Relaxed structures from a DFT study of the aqueous oxidation of the Si-Si bond of SiH2(OH)-SiH3 (a cluster model of silicon) by peracetic acid with HF; 3 further explicit waters, its parts already together, multistep oxidation

They can include metastable forms and fragments. Learned potentials proposed many of the starting structures.

The reactants' complex (2 C, 1 F, 17 H, 7 O and 2 Si atoms, singlet), relaxed in B3LYP-D4 in a continuum of water:
29
pbc="F F F"
O -1.798 0.616 0.151
Si -1.381 2.112 0.754
Si -0.478 1.83 2.905
O 1.59 -2.278 -1.164
O 1.703 -1.06 -1.906
C 1.791 0.041 -1.129
C 1.892 1.271 -1.977
O 1.767 0.017 0.085
F -0.909 -2.647 -1.287
O -1.433 -1.826 0.94
O 0.898 -1.742 2.022
O -1.55 -0.264 -2.315
H -1.707 0.407 -0.829
H -0.412 2.768 -0.16
H -2.592 2.974 0.825
H -1.314 0.885 3.692
H -0.462 3.144 3.604
H 0.91 1.306 2.85
H -1.622 -0.848 0.751
H 2.596 1.971 -1.508
H 0.896 1.743 -1.994
H 2.197 1.038 -3.004
H 0.592 -2.464 -1.228
H -0.534 -1.843 1.433
H -1.24 -2.236 -0.014
H 1.335 -2.607 2.014
H 1.335 -1.219 1.309
H -0.776 0.091 -2.777
H -1.292 -1.181 -2.045

The products' complex (2 C, 1 F, 17 H, 7 O and 2 Si atoms, singlet), relaxed in B3LYP-D4 in a continuum of water:
29
pbc="F F F"
O -1.231 1.741 -1.023
Si -0.639 0.745 -2.195
Si -1.183 -2.154 -1.092
O -0.451 -0.783 -1.64
O 2.242 0.455 0.313
C 2.144 -0.755 0.1
C 2.848 -1.436 -1.036
O 1.448 -1.567 0.866
F 0.268 -0.675 2.899
O -1.044 1.264 2.657
O -3.012 0.887 0.95
O 0.522 2.455 0.898
H -0.591 2.092 -0.348
H 0.69 1.212 -2.642
H -1.641 0.751 -3.28
H -1.604 -1.98 0.318
H -0.227 -3.277 -1.208
H -2.381 -2.434 -1.923
H 0.999 -1.111 1.658
H 2.28 -2.304 -1.392
H 3.026 -0.724 -1.852
H 3.823 -1.795 -0.666
H 1.221 1.765 0.776
H -0.433 0.309 2.785
H -0.465 1.851 2.091
H -1.842 1.061 2.072
H -2.498 1.139 0.149
H 0.973 3.312 0.94
H -3.244 -0.046 0.824

The products' complex (2 C, 1 F, 17 H, 7 O and 2 Si atoms, singlet), relaxed in B3LYP-D4 in a continuum of water:
29
pbc="F F F"
O -1.425 2.299 -1.344
Si -0.529 1.327 -2.338
Si -1.141 -1.672 -2.848
O -0.842 -0.261 -2.017
O 1.838 0.363 0.535
C 1.79 -0.843 0.749
C 1.838 -1.891 -0.327
O 1.694 -1.346 1.972
F 0.293 2.62 2.807
O 1.545 0.465 3.874
O -1.471 1.859 1.401
O -1.426 -0.764 0.814
H -2.364 2.439 -1.546
H 0.873 1.626 -2.012
H -0.874 1.588 -3.752
H -1.724 -2.627 -1.881
H 0.125 -2.205 -3.398
H -2.093 -1.397 -3.95
H 1.126 1.282 3.517
H 0.922 -2.501 -0.282
H 1.932 -1.425 -1.314
H 2.689 -2.565 -0.146
H -1.211 -0.658 -0.133
H 2.422 0.743 4.182
H 1.657 -0.614 2.671
H -0.47 2.284 2.168
H -1.395 2.175 0.471
H -2.309 -1.165 0.824
H -1.469 0.867 1.305

An intermediate (2 C, 1 F, 17 H, 7 O and 2 Si atoms, singlet), relaxed in B3LYP-D4 in a continuum of water:
29
pbc="F F F"
O 0.939 0.646 -1.707
Si 1.965 0.849 -0.348
Si 3.475 -0.816 0.382
O 0.611 -0.253 0.634
O -0.71 0.34 0.605
C -1.167 0.744 1.803
C -0.338 0.511 3.02
O -2.267 1.283 1.782
F 0.143 -2.534 0.066
O -1.528 0.177 -2.264
O -3.2 1.536 -0.856
O -1.925 -2.278 -1.656
H 1.313 1.037 -2.511
H 3.045 1.585 -1.15
H 1.602 1.944 0.591
H 4.634 -0.107 1
H 3.006 -1.839 1.356
H 4.003 -1.545 -0.808
H 0.36 -1.547 0.309
H 0.621 1.04 2.921
H -0.884 0.871 3.899
H -0.11 -0.561 3.117
H -1.707 -0.813 -2.049
H -0.565 0.376 -1.983
H -2.17 0.743 -1.696
H -3.219 2.477 -1.092
H -2.921 1.506 0.089
H -1.825 -2.882 -2.409
H -1.182 -2.489 -1.045
